r²SCAN run on lithium fluoride in #225, brittle cleavage parallel to the (100) crystallographic plane, cleavage across an interplanar gap of 1.99 Å, exposing Li and F atoms on each side finished: cohesive stress at a rigid separation of 1.4 Å = 1.70 GPa, cohesive stress at a rigid separation of 1.9 Å = 0.93 GPa, cohesive stress at a rigid separation of 2.6 Å = -0.09 GPa, cohesive stress at a rigid separation of 3.6 Å = -0.33 GPa
PBEsol run on cobalt metal in #194, (0001) cleavage through a layer of substitutional Re on Co sites, 1 Re per 4 primitive in-plane unit cells (planar density 4.78 × 10¹⁴ cm⁻²), electrically neutral cell, fracture plane between layers initially 1.98 Å apart finished: cohesive stress at a rigid separation of 2.2 Å = 6.05 GPa
r²SCAN run on iridium in #225, brittle cleavage parallel to the (311) crystallographic plane, split where the atomic layer spacing is 1.16 Å finished: cohesive stress at a rigid separation of 0.15 Å = 25.4 GPa, cohesive stress at a rigid separation of 0.3 Å = 37.5 GPa, cohesive stress at a rigid separation of 0.45 Å = 41.4 GPa, cohesive stress at a rigid separation of 0.5 Å = 41.5 GPa, cohesive stress at a rigid separation of 0.6 Å = 41.0 GPa, cohesive stress at a rigid separation of 0.8 Å = 37.9 GPa
r²SCAN run on aluminium in #225, brittle cleavage parallel to the (100) crystallographic plane, split where the atomic layer spacing is 1.99 Å finished: cohesive stress at a rigid separation of 1.4 Å = 6.91 GPa, cohesive stress at a rigid separation of 1.9 Å = 3.64 GPa, cohesive stress at a rigid separation of 2.6 Å = 1.69 GPa, cohesive stress at a rigid separation of 3.6 Å = 0.52 GPa
r²SCAN run on aluminium nitride in #186, cleavage along a (10-10) plane decorated with N interstitials, hexagonal wurtzite, 1.62 nitrogen atoms per square nanometer, equivalent to 1 in 4 planar primitive cells, uncharged cell, parted where the atomic planes lie 1.79 Å apart, aluminum and nitrogen topmost on both new surfaces finished: cohesive stress at a rigid separation of 0.25 Å = 38.4 GPa, cohesive stress at a rigid separation of 0.45 Å = 44.8 GPa, cohesive stress at a rigid separation of 0.65 Å = 42.4 GPa, cohesive stress at a rigid separation of 0.9 Å = 35.0 GPa, cohesive stress at a rigid separation of 1.4 Å = 19.5 GPa, cohesive stress at a rigid separation of 2.2 Å = 6.20 GPa
r²SCAN run on hafnium disilicide in #63, brittle cleavage parallel to the (010) crystallographic plane, C49 structure, axes c < a < b, cut between atomic planes 1.55 Å apart, with Si outermost on both sides finished: cohesive stress at a rigid separation of 0.15 Å = 14.0 GPa, cohesive stress at a rigid separation of 0.3 Å = 23.0 GPa, cohesive stress at a rigid separation of 0.45 Å = 27.6 GPa, cohesive stress at a rigid separation of 0.6 Å = 28.8 GPa, cohesive stress at a rigid separation of 0.8 Å = 27.1 GPa, cohesive stress at a rigid separation of 1.05 Å = 22.6 GPa
r²SCAN run on AuAl2 in Fm-3m, cleavage on the (100) plane, fluorite-type structure, cut between atomic planes 1.50 Å apart, with Al outermost on one side and Au on the other finished: cohesive stress at a rigid separation of 0.15 Å = 8.45 GPa, cohesive stress at a rigid separation of 0.3 Å = 14.6 GPa, cohesive stress at a rigid separation of 0.45 Å = 18.2 GPa, cohesive stress at a rigid separation of 0.6 Å = 20.0 GPa, cohesive stress at a rigid separation of 0.7 Å = 20.4 GPa, cohesive stress at a rigid separation of 0.8 Å = 20.1 GPa
r2SCAN+rVV10 run on carbon in #194, brittle cleavage parallel to the (10-10) crystallographic plane, graphite-like lattice, one plane's atoms partitioned between the two half-crystals (remark: r2SCAN probably overstates the clean faces' magnetism; this cut was chosen for its relaxed work, and a flat one may break fewer bonds) finished: cohesive stress at a rigid separation of 0.15 Å = 78.6 GPa, cohesive stress at a rigid separation of 0.3 Å = 107.3 GPa, cohesive stress at a rigid separation of 0.45 Å = 112.6 GPa, cohesive stress at a rigid separation of 0.6 Å = 106.1 GPa, cohesive stress at a rigid separation of 0.8 Å = 90.6 GPa, cohesive stress at a rigid separation of 1.05 Å = 60.0 GPa
r²SCAN run on titanium(III) nitride in #225, brittle cleavage parallel to the (211) crystallographic plane, cleavage across an interplanar gap of 0.86 Å, exposing Ti and N atoms on each side (remark: r2SCAN probably overstates the clean faces' magnetism) finished: cohesive stress at a rigid separation of 0.15 Å = 28.1 GPa, cohesive stress at a rigid separation of 0.3 Å = 44.5 GPa, cohesive stress at a rigid separation of 0.45 Å = 52.3 GPa, cohesive stress at a rigid separation of 0.6 Å = 54.0 GPa, cohesive stress at a rigid separation of 0.8 Å = 50.6 GPa, cohesive stress at a rigid separation of 1.05 Å = 42.0 GPa
r²SCAN run on titanium(IV) carbide in #225, brittle cleavage parallel to the (111) crystallographic plane, cleaved between atomic layers 1.25 Å apart, one surface C-terminated and the other Ti-terminated (remark: r2SCAN probably overstates the clean faces' magnetism) finished: cohesive stress at a rigid separation of 1.05 Å = 68.6 GPa, cohesive stress at a rigid separation of 1.4 Å = 49.9 GPa, cohesive stress at a rigid separation of 1.9 Å = 24.6 GPa, cohesive stress at a rigid separation of 2.6 Å = 6.56 GPa, cohesive stress at a rigid separation of 3.6 Å = 1.69 GPa
r²SCAN run on rhodium aluminide in #221, brittle cleavage parallel to the (110) crystallographic plane, cleavage across an interplanar gap of 2.10 Å, exposing Rh and Al atoms on each side finished: cohesive stress at a rigid separation of 1.05 Å = 20.8 GPa, cohesive stress at a rigid separation of 1.4 Å = 14.0 GPa, cohesive stress at a rigid separation of 1.9 Å = 7.92 GPa, cohesive stress at a rigid separation of 2.6 Å = 2.71 GPa, cohesive stress at a rigid separation of 3.6 Å = 0.63 GPa
r²SCAN run on Mo in Im-3m, cleavage through a sheet of interstitial H in the (110) plane, 3.56 H per nm² or 1 per 4 primitive cells of the plane, neutral cell, cut between atomic planes 2.23 Å apart finished: cohesive stress at a rigid separation of 0.25 Å = 27.8 GPa, cohesive stress at a rigid separation of 0.45 Å = 35.3 GPa, cohesive stress at a rigid separation of 0.57 Å = 36.3 GPa, cohesive stress at a rigid separation of 0.65 Å = 36.0 GPa, cohesive stress at a rigid separation of 0.9 Å = 32.1 GPa, cohesive stress at a rigid separation of 1.4 Å = 20.6 GPa
PBEsol run on Fe in Im-3m, cleavage on the (110) plane, cut between atomic planes 1.97 Å apart finished: cohesive stress at a rigid separation of 0.15 Å = 21.3 GPa, cohesive stress at a rigid separation of 0.3 Å = 33.3 GPa, cohesive stress at a rigid separation of 0.45 Å = 39.0 GPa, cohesive stress at a rigid separation of 0.6 Å = 40.1 GPa, cohesive stress at a rigid separation of 0.8 Å = 37.1 GPa, cohesive stress at a rigid separation of 1.05 Å = 30.5 GPa
r²SCAN run on scandium trialuminide in #221, brittle cleavage parallel to the (110) crystallographic plane, L12 structure, cut between atomic planes 1.44 Å apart, with Al and Sc outermost on one side and Al on the other finished: cohesive stress at a rigid separation of 0.15 Å = 9.51 GPa, cohesive stress at a rigid separation of 0.3 Å = 15.5 GPa, cohesive stress at a rigid separation of 0.45 Å = 18.8 GPa, cohesive stress at a rigid separation of 0.6 Å = 20.0 GPa, cohesive stress at a rigid separation of 0.8 Å = 19.2 GPa, cohesive stress at a rigid separation of 1.05 Å = 16.1 GPa
r²SCAN run on vanadium trialuminide in #139, brittle cleavage parallel to the (001) crystallographic plane, D022 structure, cut between atomic planes 2.06 Å apart, with Al outermost on one side and V and Al on the other (remark: r2SCAN probably overstates the clean faces' magnetism) finished: cohesive stress at a rigid separation of 1.05 Å = 23.6 GPa, cohesive stress at a rigid separation of 1.4 Å = 17.2 GPa, cohesive stress at a rigid separation of 1.9 Å = 9.31 GPa, cohesive stress at a rigid separation of 2.6 Å = 3.34 GPa, cohesive stress at a rigid separation of 3.6 Å = 0.77 GPa
r²SCAN run on Si in Fd-3m, cleavage through a sheet of P on Si sites in the (100) plane, 1.69 P per nm² or 1 per 4 primitive cells of the plane, neutral cell, cut between atomic planes 1.36 Å apart finished: cohesive stress at a rigid separation of 0.25 Å = 18.9 GPa, cohesive stress at a rigid separation of 0.45 Å = 28.7 GPa, cohesive stress at a rigid separation of 0.65 Å = 31.9 GPa, cohesive stress at a rigid separation of 0.9 Å = 27.6 GPa, cohesive stress at a rigid separation of 1.4 Å = 15.6 GPa, cohesive stress at a rigid separation of 2.2 Å = 5.70 GPa
r²SCAN run on NbC in Fm-3m, cleavage on the (211) plane, a cut that shares one atomic plane's atoms between the two sides, with C outermost on one side and Nb on the other (remark: r2SCAN probably overstates the clean faces' magnetism; this cut was chosen for its relaxed work, and a flat one may break fewer bonds) finished: cohesive stress at a rigid separation of 0.15 Å = 26.5 GPa, cohesive stress at a rigid separation of 0.3 Å = 42.7 GPa, cohesive stress at a rigid separation of 0.45 Å = 51.0 GPa, cohesive stress at a rigid separation of 0.6 Å = 53.6 GPa, cohesive stress at a rigid separation of 0.8 Å = 51.4 GPa, cohesive stress at a rigid separation of 1.05 Å = 44.0 GPa
r²SCAN run on magnesium monoxide in #225, brittle cleavage parallel to the (210) crystallographic plane, cleavage across an interplanar gap of 0.94 Å, exposing Mg and O atoms on each side finished: cohesive stress at a rigid separation of 0.15 Å = 17.8 GPa, cohesive stress at a rigid separation of 0.3 Å = 26.2 GPa, cohesive stress at a rigid separation of 0.45 Å = 29.3 GPa, cohesive stress at a rigid separation of 0.51 Å = 29.5 GPa, cohesive stress at a rigid separation of 0.6 Å = 29.1 GPa, cohesive stress at a rigid separation of 0.8 Å = 26.5 GPa
r²SCAN run on copper in #225, cleavage along a (111) plane decorated with F interstitials, 1 F per 4 primitive in-plane unit cells (planar density 4.52 × 10¹⁴ cm⁻²), electrically neutral cell, fracture plane between layers initially 2.06 Å apart finished: cohesive stress at a rigid separation of 0.25 Å = 6.94 GPa, cohesive stress at a rigid separation of 0.45 Å = 8.38 GPa, cohesive stress at a rigid separation of 0.65 Å = 8.04 GPa, cohesive stress at a rigid separation of 0.9 Å = 7.01 GPa, cohesive stress at a rigid separation of 1.4 Å = 4.34 GPa, cohesive stress at a rigid separation of 2.2 Å = 1.68 GPa
r²SCAN run on trisilicon tetranitride in #176, brittle cleavage parallel to the (0001) crystallographic plane, β-Si3N4 structure, cleaved at an interlayer spacing of 1.45 Å, each surface terminated by both Si and N finished: cohesive stress at a rigid separation of 0.15 Å = 38.4 GPa, cohesive stress at a rigid separation of 0.3 Å = 56.5 GPa, cohesive stress at a rigid separation of 0.45 Å = 62.2 GPa, cohesive stress at a rigid separation of 0.6 Å = 60.7 GPa, cohesive stress at a rigid separation of 0.8 Å = 52.9 GPa, cohesive stress at a rigid separation of 1.05 Å = 40.3 GPa
r²SCAN run on calcium difluoride in #225, brittle cleavage parallel to the (110) crystallographic plane, CaF2 prototype, layer spacing at the cut 1.92 Å, each side ending in a mixed Ca/F plane finished: cohesive stress at a rigid separation of 1.05 Å = 8.69 GPa, cohesive stress at a rigid separation of 1.4 Å = 5.86 GPa, cohesive stress at a rigid separation of 1.9 Å = 3.24 GPa, cohesive stress at a rigid separation of 2.6 Å = 1.19 GPa, cohesive stress at a rigid separation of 3.6 Å = 0.12 GPa
r²SCAN run on moly disilicide in #139, brittle cleavage parallel to the (100) crystallographic plane, C11b phase, cleavage at an interlayer spacing of 1.60 Å, mixed Mo/Si termination on both faces finished: cohesive stress at a rigid separation of 1.4 Å = 19.2 GPa, cohesive stress at a rigid separation of 1.9 Å = 10.0 GPa, cohesive stress at a rigid separation of 2.6 Å = 4.28 GPa, cohesive stress at a rigid separation of 3.6 Å = 1.28 GPa
r²SCAN run on nickel monoaluminide in #221, brittle cleavage parallel to the (111) crystallographic plane, cleaved between atomic layers 0.83 Å apart, one surface Ni-terminated and the other Al-terminated finished: cohesive stress at a rigid separation of 0.15 Å = 15.5 GPa, cohesive stress at a rigid separation of 0.3 Å = 24.2 GPa, cohesive stress at a rigid separation of 0.45 Å = 28.1 GPa, cohesive stress at a rigid separation of 0.6 Å = 29.6 GPa, cohesive stress at a rigid separation of 0.8 Å = 28.2 GPa, cohesive stress at a rigid separation of 1.05 Å = 24.6 GPa
r²SCAN run on Al3Ni2 in #164, brittle cleavage parallel to the (0001) crystallographic plane, D513 structure, cut between atomic planes 1.44 Å apart, with Al outermost on both sides finished: cohesive stress at a rigid separation of 0.15 Å = 12.8 GPa, cohesive stress at a rigid separation of 0.3 Å = 19.4 GPa, cohesive stress at a rigid separation of 0.45 Å = 23.3 GPa, cohesive stress at a rigid separation of 0.6 Å = 24.9 GPa, cohesive stress at a rigid separation of 0.8 Å = 24.0 GPa, cohesive stress at a rigid separation of 1.05 Å = 20.7 GPa
r²SCAN run on RuSi in Pm-3m, cleavage on the (100) plane, cut between atomic planes 1.46 Å apart, with Ru outermost on one side and Si on the other (remark: r2SCAN probably overstates the clean faces' magnetism) finished: cohesive stress at a rigid separation of 0.15 Å = 27.4 GPa, cohesive stress at a rigid separation of 0.3 Å = 38.8 GPa, cohesive stress at a rigid separation of 0.45 Å = 42.3 GPa, cohesive stress at a rigid separation of 0.49 Å = 42.6 GPa, cohesive stress at a rigid separation of 0.6 Å = 41.7 GPa, cohesive stress at a rigid separation of 0.8 Å = 37.7 GPa
r²SCAN run on molybdenum monophosphide in #187, brittle cleavage parallel to the (0001) crystallographic plane, WC structure, interlayer spacing of 1.59 Å at the cleavage plane before separation, one face P-terminated and the other Mo-terminated finished: cohesive stress at a rigid separation of 1.05 Å = 28.4 GPa, cohesive stress at a rigid separation of 1.4 Å = 18.3 GPa, cohesive stress at a rigid separation of 1.9 Å = 10.9 GPa, cohesive stress at a rigid separation of 2.6 Å = 5.34 GPa, cohesive stress at a rigid separation of 3.6 Å = 1.53 GPa
r²SCAN run on ZnS in F-43m, cleavage on the (111) plane, cut between atomic planes 2.34 Å apart, with Zn outermost on one side and S on the other finished: cohesive stress at a rigid separation of 1.4 Å = 11.9 GPa, cohesive stress at a rigid separation of 1.9 Å = 7.24 GPa, cohesive stress at a rigid separation of 2.6 Å = 3.41 GPa, cohesive stress at a rigid separation of 3.6 Å = 1.18 GPa
r²SCAN run on carborundum in #186, brittle cleavage parallel to the (10-10) crystallographic plane, 4H polytype, interlayer spacing 0.89 Å at the cleavage plane, mixed Si/C termination on both faces finished: cohesive stress at a rigid separation of 0.15 Å = 33.5 GPa, cohesive stress at a rigid separation of 0.3 Å = 49.5 GPa, cohesive stress at a rigid separation of 0.45 Å = 55.5 GPa, cohesive stress at a rigid separation of 0.54 Å = 56.3 GPa, cohesive stress at a rigid separation of 0.6 Å = 56.0 GPa, cohesive stress at a rigid separation of 0.8 Å = 52.4 GPa
r²SCAN run on germanium in #227, cleavage along a (111) plane decorated with H interstitials, hydrogen sheet concentration 7.16/nm², equivalent to 1 in each primitive planar cell, neutral supercell, split at an interlayer distance of 2.46 Å (remark: the electronic state may change as the cut opens; the guests' form in the crystal is probably only metastable) finished: cohesive stress at a rigid separation of 0.25 Å = 5.97 GPa, cohesive stress at a rigid separation of 0.33 Å = 5.98 GPa, cohesive stress at a rigid separation of 0.45 Å = 5.83 GPa, cohesive stress at a rigid separation of 0.65 Å = 4.34 GPa, cohesive stress at a rigid separation of 0.9 Å = 2.96 GPa, cohesive stress at a rigid separation of 1.4 Å = 1.12 GPa
r²SCAN run on metallic silver in #225, brittle cleavage parallel to the (111) crystallographic plane, split where the atomic layer spacing is 2.37 Å finished: cohesive stress at a rigid separation of 0.15 Å = 7.21 GPa, cohesive stress at a rigid separation of 0.3 Å = 10.7 GPa, cohesive stress at a rigid separation of 0.45 Å = 11.9 GPa, cohesive stress at a rigid separation of 0.51 Å = 12.0 GPa, cohesive stress at a rigid separation of 0.6 Å = 11.8 GPa, cohesive stress at a rigid separation of 0.8 Å = 10.8 GPa
r²SCAN run on aluminum(III) oxide in #167, brittle cleavage parallel to the (10-10) crystallographic plane, corundum phase, O termination on both faces, interlayer spacing 1.15 Å at the cleavage plane finished: cohesive stress at a rigid separation of 0.15 Å = 32.4 GPa, cohesive stress at a rigid separation of 0.3 Å = 49.2 GPa, cohesive stress at a rigid separation of 0.45 Å = 55.6 GPa, cohesive stress at a rigid separation of 0.52 Å = 56.2 GPa, cohesive stress at a rigid separation of 0.6 Å = 55.5 GPa, cohesive stress at a rigid separation of 0.8 Å = 50.0 GPa
r²SCAN run on elemental ruthenium in #194, (0001) cleavage through a layer of substitutional Ti on Ru sites, 1 Ti per 4 primitive in-plane unit cells (planar density 3.95 × 10¹⁴ cm⁻²), electrically neutral cell, fracture plane between layers initially 2.13 Å apart finished: cohesive stress at a rigid separation of 0.25 Å = 30.4 GPa, cohesive stress at a rigid separation of 0.45 Å = 37.2 GPa, cohesive stress at a rigid separation of 0.55 Å = 37.8 GPa, cohesive stress at a rigid separation of 0.65 Å = 37.3 GPa, cohesive stress at a rigid separation of 0.9 Å = 33.3 GPa, cohesive stress at a rigid separation of 1.4 Å = 21.6 GPa